DFT results

| Crystal | Space group | System | Theory | Remark | Result |
|---|---|---|---|---|---|
| P4mm BaTiO3(001) slab between two SrO-terminated SrRuO3(001) electrodes held at the same potential | - | 13 cation planes thick, ending in TiO2, cubic perovskite SrRuO3 strained to fit the film, abrupt single-domain model, at the interface that the polarization points away from | r2SCAN+rVV10 | not checked against measurements | areal density of contacts from the film's Ti to the electrode's Sr 25.4 per nm²; shortest length of contacts from the film's Ti to the electrode's Sr 3.40 Å; mean length of contacts from the film's Ti to the electrode's Sr 3.40 Å; areal density of contacts from the film's Ba to the electrode's Sr 6.4 per nm²; shortest length of contacts from the film's Ba to the electrode's Sr 3.90 Å; mean length of contacts from the film's Ba to the electrode's Sr 3.90 Å |
| c-In2O3 | - | P substituting for O (P_O), P relaxes away from the ideal site, net defect charge +1, phonon scattering by carriers not included | r2SCAN + T-matrix and Boltzmann transport | this method missed its lab check on dopants that give free carriers; the defect's scattering is probably a little low | threshold defect concentration (lowering the lattice thermal conductivity at 300 K by 10%) 2.8e+19 cm⁻³; threshold defect concentration (lowering the lattice thermal conductivity at 300 K by 50%) 5.2e+20 cm⁻³ |
| Al(N,N'-dimethylacetamidinate)(C2H5)2 fragment on Al/Ni-terminated NiAl(110) | - | Me-amd: N,N'-dimethylacetamidinate | detailed balance with unit sticking on r2SCAN+rVV10//rev-vdW-DF2 | the same calculation in rev-vdW-DF2 missed its lab check on binding energies | log10 of the desorption rate constant in s⁻¹ (200 °C) 5.0; log10 of the desorption rate constant in s⁻¹ (300 °C) 7.8; log10 of the desorption rate constant in s⁻¹ (400 °C) 9.8 |
| KCu4Se3 (potassium copper selenide) | P4/mmm | r2SCAN-relaxed structure | r2SCAN + SOC + Boltzmann transport with a constant mean free path | the same calculation in r2SCAN missed its lab check; so anisotropic that a polycrystal's value can lie far from the mean | ordinary weak-field Hall coefficient at 295 K (negative if electron-like) (field along a) 12.4 ×10⁻¹⁰ m³/C; ordinary weak-field Hall coefficient at 295 K (negative if electron-like) (field along c) 5.97 ×10⁻¹⁰ m³/C; ordinary weak-field Hall coefficient at 295 K (negative if electron-like) (averaged over directions) 10.3 ×10⁻¹⁰ m³/C |
| a-In–Ga–Zn–O with cation ratio In:Ga:Zn = 1:3:2 | - | In atom (with a share of the trapped electrons; neighbours O at 2.08, 2.15, 2.24 and 2.64 Å; nearest metal Ga at 2.57 Å; 3.81 Å from the defect) at interstitial H (charge -1; as a hydroxyl; nearest metals Zn at 2.4 Å, Zn at 2.5 Å, Zn at 2.8 Å, In at 2.9 Å and Ga at 2.9 Å) | r2SCAN ΔSCF | not checked against measurements; a learned potential made the glass; metals trap two of the electrons, and in HSE06 such forms are almost never as stable as charge +1; without the cell's charged background, about 0.2 eV higher per unit of positive charge | core-level In 3d binding-energy shift (relative to its element's mean in the defect-free film) -0.24 eV |
| gas-phase dissociation InF3(NCMe) → InF2(NCMe) + F | - | NCMe: acetonitrile | r2SCAN-D4//ωB97X-D3(BJ) | not checked against measurements | bond dissociation energy at 0 K 4.67 eV |
| Co(CH2CHCH2)(CO)2(ads) → Co(CO)2(ads) + CH2CHCH2(ads) on mixed-terminated (Co/Si) CoSi(100) | - | - | rev-vdW-DF2 | - | Co-C distance in the transition state (breaking bond) 2.94 Å; magnitude of the transition state's imaginary frequency (rigid slab) 60 cm-1; net Bader charge on the adsorbate in the transition state -1.10 e; zero-point correction to the forward barrier -0.05 eV |
| amorphous MoO3 with 4.1 OH/nm² (model of the native oxide on Mo) | - | reaction C3H9OSi* + H2 → C3H10OSi + H* at a full inhibitor layer of (dimethylamino)trimethylsilane (bound by SiMe3(NMe2) + H* → SiC3H9* + C2H7N; 2.7 per nm²), cell footprint 1.46 nm², gas pressure set to 10 Pa | transition-state theory on ωB97M-V//r2SCAN+rVV10 | r2SCAN+rVV10 missed its lab check on layers' densities and losses; one patch of a glass that a learned potential made | Arrhenius activation energy of desorption of the gaseous product (250 °C) 0.58 eV; log10 of the rate constant of desorption of the gaseous product in s⁻¹ (250 °C) 12.0 |
| gas-phase reaction Co(MeCp)(CO)2 + H2 → CoH(CO)2 + MeCpH | - | - | r2SCAN-D4//PBE0-D3(BJ) | not checked against measurements; a ground state's spin is unsure | reaction enthalpy at 298 K 257.4 kJ/mol |
| clean (110) surface of tungsten | - | Cl atom (bonded to Mo, and to 3 W of the surface; one of 2 alike) of intact adsorbed MoCl5, coverage 0.88 × 10¹⁴ cm⁻² | RPBE ΔSCF on r2SCAN+rVV10 geometries | not checked against measurements; may be in another magnetic state; at best metastable, as a reacted form is lower | core-level Cl 2p3/2 binding-energy shift (relative to Cl bonded to H in gaseous HCl, after adding the adsorbate-free surface's work function) -3.15 eV |
| dissociative attachment of a free electron to an isolated IrO molecule producing Ir and O⁻ | - | - | CCSD(T)//ωB97X-D3(BJ) | not checked against measurements; some of this molecule's thresholds have a large triples correction; includes a large, rough spin-orbit shift; a ground state's spin is unsure | thermochemical threshold energy at 0 K 3.24 eV |
| InGaZnO4 (indium gallium zinc oxide) | P2/m | Au substituting for Ga (Au_Ga), Ga and Zn ordered in rows, charge +1, spin 1/2, about Cs symmetry, nucleus: O with 1 Au at 1.98 Å and 3 In at 2.22 to 2.39 Å, 3.1 Å from the atom with the most spin | DD-PBE0 on HSE06 geometries | - | isotropic ¹⁷O hyperfine coupling a -2.40 MHz; axial ¹⁷O hyperfine coupling b (A∥ = a + 2b) -4.11 MHz; quadrupole coupling eQVzz/h of ¹⁷O -8.06 MHz; net spin on the atom (in its Voronoi cell) 0.011 electrons |
| pseudomorphic Ta overlayer on Zr(0001) | - | - | rev-vdW-DF2 | the same calculation in r2SCAN+rVV10 missed its lab check on wetting; a layer relaxed to another structure in this method | energy per atom to add monolayer 1 from the unstrained bulk metal (negative if it wets) 0.96 eV; energy per atom to add monolayer 2 from the unstrained bulk metal 0.13 eV; energy per atom to add monolayer 3 from the unstrained bulk metal 0.31 eV; change in surface energy from the first monolayer, against the bulk metal 1.74 J/m²; binding energy per atom of the first monolayer against free atoms (positive if bound) 7.29 eV; energy per atom to bury the first monolayer under the substrate's top layer -0.51 eV |
| monoclinic P21/c Hf0.5Zr0.5O2 | - | in-plane lattice fixed to the polar phase's (011) plane at +3% biaxial strain, most stable orientation of this phase, one Hf16Zr16O64 special quasirandom structure | r2SCAN+rVV10 | not checked against measurements | shortest edge of the pseudocubic cell 4.915 Å; middle edge of the pseudocubic cell 5.056 Å; longest edge of the pseudocubic cell 5.408 Å |
| a-SiO2 slab with 4.1 surface OH per nm² | - | butanal adsorbed, cell footprint 1.45 nm², gas pressure set to 10 Pa | transition-state theory on r2SCAN+rVV10 | not checked against measurements; one patch of a glass that a learned potential made; the slab has a lower form | log10 of the equilibrium fractional coverage by the intact molecule, ignoring reactions (250 °C) -3.2 |
| aqueous oxidation of the Si-C bond of Si(OSiH3)3-CH3 (a cluster model of a low-k organosilicate) by peracetic acid | - | 3 extra explicit H2O, [etchant] = 1 M, multistep oxidation pathway | PBE0-D3(BJ)/SMD//B3LYP-D4 | this method missed its lab check | Gibbs energy barrier at 25 °C (largest rise from the reactants or any minimum reached first) 151.5 kJ/mol; log10 of the Eyring rate per bond in s⁻¹ (25 °C, 1 mol/L of etchant) -13.8 |
| amorphous HfO2 surface with OH at an areal density of 6.7 nm⁻² | - | Cl atom (bonded to Mo; accepting an H bond from O) of intact adsorbed MoOCl4, coverage 0.84 × 10¹⁴ cm⁻² | PBEsol ΔSCF on r2SCAN+rVV10 geometries | its lab check passed, but had no case like this; one small patch, and a learned potential made the glass; at best metastable, as a reacted form is lower; a bond of the surface opens | core-level Cl 2p3/2 binding energy (from the vacuum level of the adsorbate-free surface, calibrated to one measured line) 202.70 eV |
| Rh(PF3)2 on Si-terminated MnP-type RhSi(011), axes b < a < c | - | - | rev-vdW-DF2 | this method missed its lab check | formation energy (against Rh(s), HF(g), PH3(g) and H2(g)) -5.73 eV |
| a-In–Ga–Zn–O with cation ratio In:Ga:Zn = 3:1:2 | - | In atom (bonded to 6 O at 2.11 to 2.29 Å), defect-free quenched configuration #6 | LAK on r2SCAN geometries | such values missed their lab check, which had only other elements; a learned potential made the glass | quadrupole coupling C_Q of ¹¹⁵In -182 MHz |
| bare Ru(0001) | - | band of the C-H stretch of CH3 bonded to N (the higher in wavenumber of 2 such; 2 modes per cell) at the reacting site before the step NMe2* + H* → HNMe2 (earlier: HNMe2 dissociates at a bond to H), 1.0 nm² cell | rev-vdW-DF2 | such values missed their lab check in r2SCAN+rVV10 | harmonic wavenumber (intensity-weighted mean) 2900 cm-1 |
| (21-30)-oriented 180° domain wall in MgTe with the wurtzite structure | - | kinked IDB*, kink spacing 2½ cells, migrating by kink motion, -3% biaxial strain perpendicular to the polar axis | HSE06 on r2SCAN+rVV10 geometries | not checked against measurements; small changes of the gap are unreliable | calculated band gap (of a single domain, on the supercell's k-mesh) 3.27 eV; calculated band gap (with the walls, on the supercell's k-mesh) 3.31 eV; valence band edge relative to a single domain's 0.00 eV; conduction band edge relative to a single domain's 0.04 eV |
| N in place of O at the 180° domain wall on (110) in polar orthorhombic (Pca21) Hf0.5Zr0.5O2 | - | with the tetragonal pattern reversed and the polar layers in register, cations ordered in planes that alternate along c, charge -1, defect at (0.25, 0.25, 0.25) of the non-polar parent's cell, 4-fold O site, one defect per 74 Å² of wall | r2SCAN+rVV10 | not checked against measurements; uncorrected for its images' field, which can attract the wall | binding energy to the wall (positive if they attract) -0.008 eV; size of its energy difference between the two domains 0.020 eV |
| polar orthorhombic (Pca21) ZrO2 with Fe on 18.8% of the cation sites and compensating vacancies on 4.69% of the O sites | - | stress-free, one quasi-random Zr26Fe6O61 cell | r2SCAN+rVV10 | not checked against measurements | lattice constant a 5.242 Å; lattice constant b 5.026 Å; lattice constant c 5.067 Å |
| clean TiN(100) | - | RuO4 adsorbed on a full inhibitor layer of pivalic acid (bound by tBuCOOH → C5H9O2* + ½ H2; 3.9 per nm²), 1.78 nm² supercell | transition-state theory on rev-vdW-DF2//r2SCAN+rVV10 | not checked against measurements; each molecule is taken to wait as the bound ion; its electronic state is in doubt; the adsorbed precursor is ionized, so this holds only at about one per cell; the reference layer relaxed to a lower form; with estimated vibrations | Arrhenius activation energy of molecular desorption (250 °C) 0.78 eV; log10 of the rate constant of molecular desorption in s⁻¹ (150 °C) 6.1; log10 of the rate constant of molecular desorption in s⁻¹ (250 °C) 7.9; log10 of the rate constant of molecular desorption in s⁻¹ (350 °C) 9.1 |
| AlH* → Al* + H* on Cu(111) | - | - | rev-vdW-DF2 | this method missed its lab check | activation barrier from the adsorbed reactant 0.55 eV |
| amorphous oxide of In and Ga in the atomic ratio 1:1 | - | O atom (bonded to 2 In and 1 Ga at 2.02 to 2.10 Å), defect-free quenched configuration #1 | r2SCAN meta-GGA | such values missed their lab check; a learned potential made the glass | quadrupole coupling C_Q of ¹⁷O 3.80 MHz; field-gradient asymmetry η 0.84 |
| W(CO)2(NH3)⁻ + CO channel of dissociative attachment to W(CO)3(NH3) in the gas phase | - | - | ωB97M-V//ωB97X-D3(BJ) | not checked against measurements | thermochemical threshold energy at 0 K 2.03 eV |
| Ir(111), with a quarter layer of O in fcc hollows (2×2) | - | surface O atom (bonded to Ir, and to Si of the adsorbate; 0.9 Å above the adsorbate-free surface's top heavy atom) beside reacted SiH(NMe2)3 (rearranged), coverage 0.98 per nm² | r2SCAN ΔSCF on r2SCAN+rVV10 geometries | its lab check passed, but had no case like this; other products may be lower | core-level O 1s binding energy (from the Fermi level, calibrated to one measured line) 530.19 eV |
| bond scission of adsorbed CH3C(O)CHCCH2 that gives CH3C(CH)O* and CH2C* on the Si-terminated (111) surface of NiSi2 | - | - | optB88-vdW//rev-vdW-DF2 | not checked against measurements | reaction energy (each species adsorbed separately) 0.57 eV |
| clean (111) surface of rhodium | - | surface Rh atom (bonded to H and 9 Rh, and to Se of the adsorbate; 0.1 Å above the adsorbate-free surface's top heavy atom; one of 2 alike) beside reacted H2Se (split into Se (on Rh) and 2 × H (on Rh)), coverage 1.01 × 10¹⁴ cm⁻² | RPBE ΔSCF on r2SCAN+rVV10 geometries | its lab check passed, but had no case like this; other products may be lower | core-level Rh 3d5/2 binding energy (from the Fermi level, calibrated to one measured line) 307.07 eV; core-level Rh 3d5/2 binding-energy shift (relative to the substrate's own line) -0.15 eV |
| gaseous V(NEtMe)4 | - | name: tetrakis(ethylmethylamido)vanadium | ωB97M-V//ωB97X-D3(BJ) | - | V 3d share of the extra electron's orbital in the relaxed anion 65 %; N 2p share of the extra electron's orbital in the relaxed anion 26 %; H 1s share of the extra electron's orbital in the relaxed anion 4 %; root-mean-square radius of the extra electron's orbital in the relaxed anion 1.7 Å |
| (100)-oriented HfF4 surface | - | reaction Hf(PEt3)* + 4 F* → Hf vacancy + HfF4(PEt3)(g) at a top Hf atom (originally bonded to 6 F), 1.52 nm² surface cell | RPBE//r2SCAN+rVV10 | not checked against measurements | desorption energy of the etch product 0.70 eV |